Na5TlSn3 in P21/c by DFT-r2SCAN → r2SCAN gap without the coupling 0.45 eV
rubidium sodium aluminum fluoride Rb₂NaAl₃F₁₂ in P2₁/m by DFT-r2SCAN → r2SCAN gap without the coupling 8.00 eV
(H₅O₂)₂(SO₄) in P4̄2₁c by DFT-r2SCAN → r2SCAN gap without the coupling 6.28 eV
strontium copper silver phosphide Sr₂CuAgP₂ in P6̄m2 by DFT-r2SCAN → r2SCAN gap without the coupling 0.25 eV
TeS in P1 by DFT-r2SCAN → r2SCAN gap without the coupling 1.04 eV
C₁₃H₉BCl₃N in P1̄ by DFT-r2SCAN → r2SCAN gap without the coupling 1.94 eV
yttrium cadmium phosphide YCd₃P₃ in P6₃/mmc by DFT-r2SCAN → r2SCAN gap without the coupling 0.89 eV
vacancy-ordered double perovskite Rb2PdBr6 in Fm-3m by DFT-r2SCAN → r2SCAN gap without the coupling 0.59 eV
sulphur in P2₁2₁2₁ by DFT-r2SCAN → r2SCAN gap without the coupling 1.76 eV [observed: S (Fddd): band gap 2.65 eV (direct)]
rubidium silver aluminum bromide RbAgAl₂Br₈ in P3̄ by DFT-r2SCAN → r2SCAN gap without the coupling 3.71 eV
SiSeS in Ima2 by DFT-r2SCAN → r2SCAN gap without the coupling 2.56 eV
CdReO₄Cl in C2/m by DFT-r2SCAN → r2SCAN gap without the coupling 3.44 eV
C₁₄H₁₃NO₆ in P1̄ by DFT-r2SCAN → r2SCAN gap without the coupling 1.66 eV
C₁₀H₂F₄ in P2₁/c by DFT-r2SCAN → r2SCAN gap without the coupling 3.03 eV
LiIn₂AsO₆ in R3 by DFT-r2SCAN → r2SCAN gap without the coupling 2.69 eV
NaPa(AsO₄)₂ in I4̄m2 by DFT-r2SCAN → r2SCAN gap without the coupling 3.30 eV